DFT results

MgZn7S5Se3 in Cm, Br_S (site 3 of 5), 1/10 substitution | r2SCAN+D3(BJ)-ATM | substitution energy: 2.24 eV
MoVSeTe3 in C2/m, sheet, 1 layer | DFT-LDA | net magnetic moment: 0.13 μB/atom
Ta4C2SeS3 in Pm | r2SCAN meta-GGA (remark: doubtful: it includes the strain energy of another functional's geometry) | formation energy: -1.05 eV/atom
PtAu2Zn in P4mm | HSEsol | density of states within about 0.4 eV of the Fermi level: 0.236 states/eV per atom
LaBi2Sb2 in Cmcm, (001)-oriented surface, slab thickness = 7.1 Å | DFT-LDA | work function: 4.22 eV
Zr5TiN6 in C2/m, neutral V_Zr (site 2 of 3), cell size N_atoms = 36 | DFT (PBEsol) | density of states within about 0.4 eV of the Fermi level: 0.330 states/eV per atom
Ag2SnTe3 in Cmc2_1, (110)-oriented surface, slab thickness = 20.2 Å | HSE06 hybrid DFT | computed band gap: 1.01 eV; vs measured: bulk Ag2SnTe3 (phase not stated): band gap = 0.08 eV (thermal gap, transport)
Sn6S2SeTe3 in C2/m, Po_Te (site 2 of 2), 1/9 substitution | r2SCAN meta-GGA (remark: doubtful: the cell's symmetry or starting geometry may have kept it from a lower structure) | lattice constant a: 7.539 Å | lattice constant b: 13.01 Å | lattice constant c: 7.479 Å | mean distance from the doped site to its 6 nearest neighbours: 3.201 Å | change in volume per atom: 0.325 %
CsO4Br in I4_1/amd, neutral V_Br, 24-atom supercell, elemental reference states | SCAN (remark: doubtful: it includes the strain energy of another functional's geometry) | formation energy: 0.59 eV
Ba3ScO in Pm-3m | LAK | volume: 37.1 Å³/atom
MgZr4Cu in P4/mmm | r2SCAN+D3(BJ)+SOC | volume: 20.8 Å³/atom
HfTi2VSe8 in P2/m, sheet, 2 layers | rVV10 | cleavage energy: 0.46 J/m2
AgIn4AlTe8 in P-42m | DFT (PBEsol) | formation energy: -0.27 eV/atom
Ge3Si in I-42d, neutral Si vacancy, 64-atom cell | r2SCAN meta-GGA | mean outward shift of the defect site's first shell of neighbours: -0.234 Å | largest shift of a host atom: 0.249 Å
Sr6RhGa2 in P31m, neutral V_Sr (11-fold site), 27-atom supercell, elemental reference states | r2SCAN meta-GGA | formation energy: 1.16 eV
Hf3Ti2W3C4 in P3m1, neutral V_W (site 3 of 3), cell size N_atoms = 48 | r2SCAN meta-GGA | density of states within about 0.4 eV of the Fermi level: 0.678 states/eV per atom
4H-SiC in P6_3mc, (10-10)-oriented surface, 10.7 Å slab, dangling bonds saturated with H | HSE06 hybrid DFT | ionization energy: 5.58 eV
CrTi2ZrN4 in P4/mmm, neutral V_N (next to 4 Ti and 2 Zr), cell size N_atoms = 32 | HSE06 hybrid DFT | density of states within about 0.4 eV of the Fermi level: 0.284 states/eV per atom | spin polarisation near the Fermi level: 10.63 % | largest spin moment on one atom: 2.920 μB
Ca5Mg in P-6m2 | r2SCAN-L | density of states within about 0.4 eV of the Fermi level: 1.195 states/eV per atom
CoMnS3 in P21/m, (100) surface, 17.0 Å film | DFT (PBEsol) | net magnetic moment: 0.48 μB/atom
WV3SeTe7 in R3m, neutral Va_V (site 2 of 3), cell size N_atoms = 36 | rVV10 | largest spin moment on one atom: 1.031 μB
Ca2CdSbBr3 in P4/mmm | HSEsol | computed band gap: 0.00 eV
Ba4SrCa3 in P4/mmm | MS-PBEl | density of states within about 0.4 eV of the Fermi level: 1.552 states/eV per atom
NiNb2S4Se2 in C2/m | HISS+SOC | density of states within about 0.4 eV of the Fermi level: 0.093 states/eV per atom
AlPS3Se in P1, Cl substituting for S (site 2 of 3), 1 in 18 | r2SCAN meta-GGA | net spin moment of the cell: 1 μB | largest spin moment on one atom: 0.254 μB
CaLa3Se4 in Pm-3m, neutral Se-on-Ca antisite, 32-atom cell, from the pure elements | HSE06 hybrid DFT (remark: doubtful: it includes the strain energy of another functional's geometry) | formation energy: 0.56 eV
SrCuInSe3 in P21/m, (010) surface, 4.0 Å film | HSE06 hybrid DFT | electron affinity: 3.23 eV
V4Mo in R-3m, (0001)-oriented surface, slab thickness = 13.0 Å | HSE12s | computed band gap: 0.00 eV
EuHgPb in P6_3mc, (10-10)-oriented surface, slab thickness = 4.3 Å | DFT (PBEsol) | computed band gap: 0.00 eV
Nb8W2Mo in C2/m, (110)-oriented surface, slab thickness = 8.5 Å | DFT (PBEsol) | density of states within about 0.2 eV of the Fermi level: 0.945 states/eV per atom
PrAlO3 in Pm-3m | HSE06 hybrid DFT | largest spin moment on one atom: 1.899 μB
Ti3Pd3Ge2Si in P-62m | r2SCAN meta-GGA | volume: 15.2 Å³/atom